Computed values

compound & case & functional & remark & ⁶⁷Zn quadrupole coupling C_Q (eQV_zz/h) [MHz] \\
\hline
low-density amorphous InGaZnO$_4$ (5.53 g/cm³) & Zn atom (bonded to 4 O; 3.95 Å from the defect) at an O vacancy (charge +2; the missing O was bonded to 1 Ga and 3 Zn; nearest metals Ga at 2.3 Å, Zn at 2.6 Å, Zn at 3.1 Å, Zn at 3.5 Å and Ga at 3.6 Å) & LAK on r2SCAN geometries & such values missed their lab check; a learned potential made the glass & 23.1 \\